Simulation summary

L12 Ni3Fe (Pm-3m, no. 221), (111) face, 6.0 Å film by GGA-PBEsol → density of states within about 0.2 eV of the Fermi level 0.998 states/eV per atom, largest spin moment on one atom 2.911 μB
YZrPt2 (Amm2, no. 38), (010) face, 7.0 Å film by PW91 → density of states within about 0.2 eV of the Fermi level 0.508 states/eV per atom
PdAu2 (I4/mmm), (001) surface, 12.1 Å film by GGA-PBE (remark: doubtful: the k-mesh, or the interpolation on it, may be too coarse) → density of states within about 0.2 eV of the Fermi level 0.433 states/eV per atom
gamma''-NbNi3 (I4/mmm, no. 139), (100) face, 5.4 Å film by GGA-PBEsol → density of states within about 0.2 eV of the Fermi level 1.165 states/eV per atom
LiSc (P4/mmm) by r2SCAN+rVV10 → density of states within about 0.2 eV of the Fermi level 1.011 states/eV per atom, mean Fermi velocity 3.214 10⁵ m/s
Co3Cu2 (Immm, no. 71), (001) face, 18.2 Å film by LDA → density of states within about 0.2 eV of the Fermi level 1.213 states/eV per atom, spin polarisation near the Fermi level -64.35 %, largest spin moment on one atom 1.638 μB
Hf2Zr2N3 (R3m, no. 160), (11-20) face, 8.1 Å film by r²SCAN → density of states within about 0.2 eV of the Fermi level 0.523 states/eV per atom
TiS, (10-10) film, about 8 Å thick, with Te for the outermost S by WC → density of states within about 0.2 eV of the Fermi level 1.039 states/eV per atom, spin polarisation near the Fermi level 17.36 %, largest spin moment on one atom 0.520 μB